| crystal | space group | theory | result |
|---|---|---|---|
| Li2Si3GeAs6 | P1 | HSE | average electron effective mass 0.23 m_e |
| Zn4SeTeS2 | Cm | Stillinger-Weber (force field) | Voigt–Reuss–Hill shear modulus 35.41 GPa; Hill Young's modulus E_H 93.37 GPa; highest phonon frequency at q = 0 for the cell used in the calculation 431.5 cm^-1; E_mix (ref. Zn4SeTe3 and Zn4SeS3, both Cm) 32.54 meV/atom; ν_VRH 0.318; polycrystalline longitudinal sound velocity 5.249 km s⁻¹ |